Computed values

| compound | case | theory | smallest bond length between O of the adsorbate and Mo of the surface [Å] | smallest bond length between C of the adsorbate and Mo of the surface [Å] | longest O-C bond length in the adsorbate [Å] | O-H bond length of the adsorbed species [Å] |
|---|---|---|---|---|---|---|
| COOH adsorbed on Mo(110) precovered with 2.7 CH2CHCH2 per nm² | 1.12 nm² cell | rev-vdW-DF2 | 2.15 | 2.12 | 1.39 | 0.98 |